Calculations on the band of the Hf-O stretch of OH bonded to Hf (mixed with the bend of OH bonded to Hf; the 2nd highest in wavenumber of 3 such; one mode per cell) at the reacting site before the step Hf-O-H* + AlMe3 → Hf-O-AlMe2* + CH4 (earlier: HfCl4 binds at O-H and loses Cl as HCl, then H2O replaces the grafted group's Cl with OH, releasing HCl (three times)) on α-cristobalite SiO2(101) with 4.9 single silanols per nm² (1.6 nm² cell) with rev-vdW-DF2 (remark: such values missed their lab check in r2SCAN+rVV10; less sure, as it couples to atoms that were held) yield a harmonic normal-mode frequency of 609 cm⁻¹.
With r²SCAN+rVV10, we obtain for the band of the rock of CH2 bonded to C and Si (mixed with the rock of CH2 bonded to two C; one mode per cell) at the reacting site after the step N-H* + Si(nPr)(OMe)3 → N-Si(nPr)(OMe)2* + MeOH on (0001)-oriented β-Si3N4 with 6.0 NH2 and 6.0 NH surface species per nm² (computational cell 1.5 nm² in area) (remark: such values missed their lab check in r2SCAN+rVV10; the product may have lower forms) a harmonic normal-mode frequency of 681 cm⁻¹.
Calculations on the band of the Hf-O stretch of O bonded to Hf and Mo (mixed with the Mo-Cl stretch of Cl bonded to Mo; one mode per cell) at the reacting site after the step MoCl5 → MoCl4* + Cl* on bare monoclinic HfO2(-111) (1.3 nm² cell) with GGA-PBEsol (remark: such values missed their lab check in r2SCAN+rVV10; the product may have lower forms) yield a harmonic normal-mode frequency of 400 cm⁻¹.
Calculations on the band of the C-H stretch of CH3 bonded to N (the 3rd highest in wavenumber of 3 such; one mode per cell) at the reacting site after the step O-H* + Hf(NMe2)4 → O-Hf(NMe2)3* + HNMe2 on AlN(10-10) with 1 ML OH atop surface Al and 1 ML H atop surface N (one per site) (computational cell 0.9 nm² in area) with rev-vdW-DF2 (remark: the product may have lower forms) yield a harmonic normal-mode frequency of 2822 cm⁻¹.
With GGA-PBEsol, we obtain for P on Se's site next to a vacancy of W in 2H-WSe2 in P63/mmc (2H polytype, at the measured lattice, charge -1, Cs symmetry, local vibrational mode: the highest of 2) (remark: the ground state's spin is unsure) a mode frequency (harmonic) of 389 cm⁻¹.
With rev-vdW-DF2, we obtain for the band of the antisymmetric Ge-H stretch of GeH2 bonded to two Ge (mixed with the Ge-H stretch of GeH2 bonded to Ge; one mode per cell) at the reacting site after the step Ge2H6(g) → Ge2H5* + H* (at the two atoms of one dimer (bare Ge and bare Ge)) on clean Si(001)-2×1 (2.4 nm² cell) (remark: the product may have lower forms) a harmonic normal-mode frequency of 2043 cm⁻¹.
With PBEsol at r²SCAN's lattice, we obtain for Na on Zn's site next to interstitial Li in wurtzite ZnO in P63mc (charge 0, Cs symmetry, local vibrational mode: the highest of 2) (remark: its lab check passed, but had no case like this; the structure may be metastable in r2SCAN) a mode frequency (harmonic) of 637 cm⁻¹.
Calculations on the band of the Al-C stretch of C bonded to Al and O (one mode per cell) at the reacting site after the step Ru(dmbd)(CO)3 → Ru(dmbd)(CO)2* + CO* (dmbd = 2,3-dimethylbutadiene) on pristine Al(111) slab (computational cell 1.1 nm² in area) with r²SCAN+rVV10 (remark: such values missed their lab check in r2SCAN+rVV10; the product may have lower forms) yield a harmonic normal-mode frequency of 417 cm⁻¹ and an ω_harm (D in place of H) of 417 cm⁻¹.
With RPBE at r²SCAN's lattice, we obtain for silicon substituting for lanthanum paired with strontium substituting for lanthanum (Si_La–Sr_La) in hexagonal La2O3 in #164 (charge 0, C1 but nearly Cs symmetry, local vibrational mode: the 3rd highest of 4, mainly a stretch of O-Si) (remark: its lab check passed, but had no case like this) a mode frequency (harmonic) of 781 cm⁻¹.
Calculations on the band of the Ga-O stretch of OH bonded to Ga (one mode per cell) at the reacting site after the step O-Si(SiCl3)Cl2* + H2O → O-Si(SiCl3)Cl(OH)* + HCl (earlier: Si2Cl6 binds at O-H and loses Cl as HCl; SiCl3 = trichlorosilyl) on amorphous InGaZnO4 with a surface OH density of 6.9 nm⁻² (computational cell 1.2 nm² in area) with rev-vdW-DF2 (remark: such values missed their lab check in r2SCAN+rVV10; one small patch, and a learned potential made the glass; the product may have lower forms) yield a harmonic normal-mode frequency of 563 cm⁻¹.
Calculations on the band of the bend of CH bonded to two C and Ru (mixed with the C-C stretch of CH bonded to two C and Ru; bend of CH bonded to two C and two Ru; the 3rd highest in wavenumber of 6 such; 2 modes per cell) at the reacting site before the step C5H5* → C5H4* + H* (earlier: Cp is adsorbed alone) on pristine Ru(0001) slab (computational cell 1.0 nm² in area) with GGA-PBEsol (remark: such values missed their lab check in r2SCAN+rVV10) yield an ω_harm (intensity-weighted mean) of 1015 cm⁻¹.
Calculations on the band of the O-H stretch of hydrogen-bonded OH bonded to two Al (the higher in wavenumber of 2 such; one mode per cell) at the reacting site after the step O-H* + SiPh(OMe)3 → O-SiPh(OMe)2* + MeOH on hydroxylated alpha-Al2O3 (0001) carrying 15.3 × 10¹⁴ bridging OH/cm² (computational cell 1.4 nm² in area) with rev-vdW-DF2 (remark: such values missed their lab check in r2SCAN+rVV10; the product may have lower forms) yield a harmonic normal-mode frequency of 3626 cm⁻¹.